| compound | symmetry | system | functional | remark | net moment [μB/atom] |
|---|---|---|---|---|---|
| Mn2Fe3Pt3 | R3m | at 9 GPa | DFT (PBEsol) | doubtful | 0.00 |